{"compound": "Cs2S2O6", "space_group": "P63mc", "method": "r²SCAN", "largest shear thickness coupling k2 [%]": 5.5, "largest clamped film e31f [C/m²]": 0.17, "largest harvesting figure [GPa]": 0.53}
{"compound": "sodium lithium telluride NaLiTe", "space_group": "Pnma", "method": "r2SCAN+rVV10", "highest phonon frequency [cm-1]": 348, "highest longitudinal phonon frequency at gamma [cm-1]": 345, "mean phonon frequency [cm-1]": 171, "Debye temperature of the mean phonon frequency [K]": 328, "widest phonon gap [cm-1]": 80, "zero point energy [meV/atom]": 31.8}
{"compound": "cobalt oxide Co2O3", "space_group": "Pbca", "system": "600 K", "method": "r2SCAN+U", "frequency below which heat is carried (50%) [cm-1]": 135, "frequency below which heat is carried (90%) [cm-1]": 248}
{"compound": "strontium yttrium chromium oxide Sr3YCr2O8", "space_group": "P1", "method": "r2SCAN+U and HSE06", "static permittivity": 18.6}